DFT results

α-quartz SiO2(0001) with 9.7 geminal silanols per nm², etch step (*O)SiF3 + MeOH(g) → *OH + SiF3(OCH3)(g) (MeOH breaking the last Si-O back bond; once the site has reacted with 1 HF), 1.44 nm² cell by HSE06-D3(BJ)//r2SCAN+rVV10 with a CCSD(T) cluster correction (remark: not checked against measurements) => adsorption energy before reaction (negative if bound) -0.56 eV, reaction energy (from the separated reactants to the separated products) 0.31 eV, reaction energy (from the separated reactants to the adsorbed products, before desorption) -0.02 eV
Si(111) with every top Si atom bearing a single H, etch step (*Si)SiCl3 + Cl2(g) → *SiCl + SiCl4(g) (Cl2 breaking the last Si-Si back bond), periodic surface cell, 1.15 nm² in area by HSE06-D3(BJ)//r2SCAN+rVV10 with a ωB97M-V cluster correction (remark: not checked against measurements) => adsorption energy before reaction (negative if bound) -0.28 eV, reaction energy (from the separated reactants to the separated products) -3.20 eV, reaction energy (from the separated reactants to the adsorbed products, before desorption) -3.44 eV, desorption energy of the gaseous product 0.24 eV